DFT results

gallium(III) nitride, complex of magnesium on the gallium site and manganese on the gallium site, charge 0, spin 3/2, about Cs symmetry, nucleus: Ga with 4 N at 1.94 to 1.98 Å, 3.17 Å from the atom with the most spin, mean of 2 alike
functional: HSE06
remark: the isotropic part lacks core polarization
isotropic ⁶⁹Ga hyperfine coupling a: 13.0 MHz
axial ⁶⁹Ga hyperfine coupling b (A∥ = a + 2b): 0.70 MHz